First-principles data

Si(100)-(2×1):H with one H per dimer atom, bis(acetylacetonato)dicarbonylruthenium adsorbed, supercell area of 2.36 nm² / r2SCAN+rVV10 / minimum O(molecule)–Si(surface) distance: 3.22 Å
amorphous SiO₂ film surface with an areal OH density of 4.1/nm², H2O adsorbed on a full inhibitor layer of octylphosphonic acid (bound by OctPO3H2 + OH* → PC8H18O3* + H2O; 4.1 per nm²), supercell area of 1.45 nm² / r2SCAN+rVV10 (remark: one patch of a glass that a learned potential made; the reference surface relaxed to a lower form; the slab has a lower form) / minimum O(molecule)–Si(surface) distance: 1.85 Å / minimum H(molecule)–O(surface) distance: 1.55 Å / minimum H(molecule)–P(surface) distance: 2.36 Å / maximum adsorption-induced O–H bond stretching in the molecule: 6 % / net Bader charge of the adsorbed molecule: -0.05 e